the reaction HCOOH* → COOH* + H* on Ru(10-15) precovered with 2.2 tmm per nm² (1.35 nm² cell, tmm: trimethylenemethane) was studied in r²SCAN+rVV10//rev-vdW-DF2 (remark: the same calculation in rev-vdW-DF2 missed its lab check on clean surfaces' barriers; the layer has a lower arrangement that the search missed; the barrier may be too high, as the path starts above the reactants' lowest state; counts from the reactant's rearranged layer; the top may be too high, as its layer is in a higher form than the reactant's; the search may have missed a lower arrangement of the layer; the clean surface's value is doubtful), where its difference in gas-referenced transition-state energy between the covered and clean surfaces (covered − clean) equals 0.42 eV.
the reaction RhCl3* → RhCl2* + Cl* on Rh(111) precovered with 23.8 B per nm² (1.01 nm² cell) was studied in RPBE//rev-vdW-DF2 (remark: the layer has a lower arrangement that the search missed; the saddle has no imaginary mode on a rigid slab; the surface itself rearranges; counts from the reactant's rearranged layer; the saddle is mainly another motion than the bond's breaking; the clean surface's value is doubtful), where its difference in gas-referenced transition-state energy between the covered and clean surfaces (covered − clean) equals -1.57 eV.
Within rev-vdW-DF2, the reaction N2H4* → 2 NH2* on Ir(111) precovered with 1.9 (EtCp) per nm² (1.61 nm² cell) (remark: this method missed its lab check on clean surfaces' barriers; the clean surface's cell may differ in width) is found to have a difference in gas-referenced transition-state energy between the covered and clean surfaces (covered − clean) of 0.56 eV.
the reaction Mo((CH₃)₃CN)2(N(CH₃)₂)2* → Mo((CH₃)₃CN)2(CH₃NCH₂)(N(CH₃)₂)* + H* on Mo(110) precovered with 14.3 Si per nm² (1.75 nm² cell) was studied in RPBE//rev-vdW-DF2 (remark: the clean surface's cell may differ in width), where its difference in gas-referenced transition-state energy between the covered and clean surfaces (covered − clean) equals 2.55 eV.
Within optB88-vdW//rev-vdW-DF2, SiH₃Cl(a) → SiH₂Cl(a) + H(a) on Si-terminated Mo₃Si(110) predosed to a coverage of 17.7 F atoms/nm² (1.35 nm² cell) (remark: the same calculation in rev-vdW-DF2 missed its lab check on clean surfaces' barriers; the surface itself rearranges; the layer rearranges into a higher form than its reference, and a lower one may exist; it binds differently on the clean surface) is found to have a difference in gas-referenced transition-state energy between the covered and clean surfaces (covered − clean) of 3.81 eV.
Within optB88-vdW//rev-vdW-DF2, the decomposition of Co(CH₂CHCH₂)(CO)₃* to Co(CH₂CHCH)(CO)₃* + H* over Co/Si-terminated CoSi(100) in the presence of preadsorbed atomic chlorine (6.4 atoms/nm²) (1.56 nm² cell) (remark: the same calculation in rev-vdW-DF2 missed its lab check on clean surfaces' barriers; the barrier may be too high, as the path starts above the reactants' lowest state; the surface itself rearranges; the layer rearranges into a higher form than its reference, and a lower one may exist) is found to have a difference in gas-referenced transition-state energy between the covered and clean surfaces (covered − clean) of 1.46 eV.
Within rev-vdW-DF2, the fragmentation of adsorbed Si₂H₆ into adsorbed SiH₃SiH₂ and one hydrogen adatom on the Si-terminated (111) face of C54 TiSi₂ precovered with fluorine at an areal density of 15.4 atoms/nm² (1.36 nm² cell) (remark: this method missed its lab check on clean surfaces' barriers; the layer has a lower arrangement that the search missed; the surface itself rearranges; counts from the reactant's rearranged layer; the top may be too high, as its layer is in a higher form than the reactant's; may include a further rebuilding of the surface; it binds differently on the clean surface) is found to have a difference in gas-referenced transition-state energy between the covered and clean surfaces (covered − clean) of 1.80 eV.
the reaction CoCp(CO)2* → CoCp(CO)* + CO* on Si-terminated CoSi2(111) precovered with 8.1 Cl per nm² (1.49 nm² cell) was studied in RPBE//rev-vdW-DF2 (remark: the surface itself rearranges; it binds differently on the clean surface), where its difference in gas-referenced transition-state energy between the covered and clean surfaces (covered − clean) equals 0.77 eV.